compound  space group  case  method  remark  result
amorphous In-Zn mixed oxide with a molar In-to-Zn ratio of 1:2  -  O atom (bonded to 1 In and 3 Zn; 2.77 Å from the defect) at interstitial H (charge -1; as H on metal; nearest metals In at 1.9 Å, In at 2.0 Å, Zn at 2.8 Å, In at 2.9 Å and Zn at 3.1 Å)  HSE06 on r²SCAN geometries  such values missed their lab check; a learned potential made the glass; usually not the lowest form at this charge  quadrupole coupling C_Q of ¹⁷O -2.09 MHz
NiSi  No. 62  Bi_{Ni}, rich limits from the elemental reference phases or the onset of spontaneous vacancy formation, neglecting secondary compound phases  PBEsol on r²SCAN geometries  not checked against measurements  solution energy (Ni-rich, Bi from bulk Bi) 6.22 eV; solution energy (Si-rich, Bi from bulk Bi) 5.04 eV
amorphous Al2O3 with fluorine, reconstructed  -  recoil ejection of O from the surface, O atom 1.41 Å below the topmost atom, with 3 O-Al bonds to the surface, 12.66 eV recoil along the outward surface normal, 1.11 nm² cell, 0 K, single trajectory  r²SCAN molecular dynamics  a learned potential made the glass  rise of the O (at 4.42 fs) 0.54 Å; rise of the O (at 9.28 fs) 1.07 Å; rise of the O (at 14.21 fs) 1.51 Å; rise of the O (at 22.33 fs) 2.03 Å; rise of the O (at 32.73 fs) 2.55 Å; rise of the O (at 44.97 fs) 3.07 Å
nitrided Si(001)/SiO2 stack  -  Si atom (bonded to 2 O at 1.62 to 1.66 Å and 2 Si at 2.34 Å; bonded to the added O; 1.3 Å into the Si from the interface) at a regular Si-Si bond with added O (charge 0; 1.1 Å into the Si from the interface) in a stack  HSE06 ΔSCF  atoms' shifts narrowly missed their lab check; one small model of the interface; the frozen core made Si's shifts 12% too large in test molecules  core-level Si 2p binding-energy shift (relative to the mean line inside the Si without the defect) 1.75 eV
amorphous Si2N2O with 1.7 NH2, 3.4 OH and 3.4 NH per nm²  -  etch step (*NH)2(*O)SiF + HCl(g) → (*NH)2SiClF + *OH (HCl breaking the Si-O back bond), at the Si that starts bonded to F at 1.59, O at 1.64, N at 1.69 and N at 1.71 Å, whose 1.64 Å bond breaks, 1.18 nm² cell  RPBE//r²SCAN+rVV10  not checked against measurements; a proton is already shared or passed in the adsorbed state; one patch of a glass that a learned potential made; one site of one small amorphous model; the surface is metastable, as it has a lower form  adsorption energy before reaction (negative if bound) -0.43 eV
Al(CH2)(CH3)Cl + CHF3 abstraction channel of the gas-phase Al(CH3)2Cl + CF3 reaction  -  -  r²SCAN-D4//ωB97X-D3(BJ)  the same calculation in ωB97M-V missed its lab check on activation energies  activation enthalpy at 298 K (from separated reactants, doublet path) 18.0 kJ/mol
gaseous ZrF2(NH2)  -  name: amidodifluorozirconium  binary-encounter-Bethe (BEB) theory on G0W0 levels//ωB97X-D3(BJ)  not checked against measurements  total electron-impact ionization cross section at 50 eV 8.82 Å²; total electron-impact ionization cross section at 70 eV 9.67 Å²; total electron-impact ionization cross section at 100 eV 9.78 Å²; total electron-impact ionization cross section at 200 eV 8.30 Å²; total electron-impact ionization cross section at 500 eV 5.17 Å²; total electron-impact ionization cross section at 1000 eV 3.22 Å²
surface-hydroxylated m-HfO2(-111) (2.3 OH_t and 2.3 OH_br per nm²)  -  N atom (bonded to C and W; one of 2 alike) of intact adsorbed W(NtBu)2(NMe2)2, θ = 0.57 nm⁻²  r²SCAN ΔSCF on r²SCAN+rVV10 geometries  its lab check passed, but had no case like this; at best metastable, as a reacted form is lower  core-level N 1s binding energy (from the vacuum level of the adsorbate-free surface, calibrated to one measured line) 402.28 eV
pristine Rh(111)  -  loss peak (mostly the umbrella of CH3 bonded to Al) in the infrared difference spectrum (after less before, reacting groups only, field normal to the surface, 20 cm-1 line width) of the step Cl* + AlMe2* → AlMe2Cl (earlier: AlMe2Cl monomer dissociates at its bond to Cl), cell covering 1.0 square nanometres  r²SCAN+rVV10  not checked against measurements; the product may have lower forms  infrared intensity lost (per cell, as that of one line of the same height) 5.4 km/mol
MgO  No. 225  Pd_{Mg}, charge -1, spin 1/2, about D4h symmetry, nucleus: Mg with 6 O at 2.09 to 2.13 Å, 2.95 Å from the atom with the most spin, mean of 4 alike  HSE  the isotropic part lacks core polarization  isotropic ²⁵Mg hyperfine coupling a 0.52 MHz; axial ²⁵Mg hyperfine coupling b (A∥ = a + 2b) -0.14 MHz
Mo3Si  No. 223  Al_{Si}  RPBE on r²SCAN geometries  not checked against measurements  solution energy (against bulk Al and bulk Si) 0.24 eV
heavily cadmium-doped GaP (F-43m, 1.5×10²¹ dopant atoms/cm³ on 6.25% of the gallium sites)  -  non-SOC calculation, ordered array of neutral impurities, host at its undoped r2SCAN lattice constants  HSE06 on r²SCAN geometries  not checked against measurements  Fermi level below the valence band edge 0.296 eV; Fermi level below the conduction band edge 2.473 eV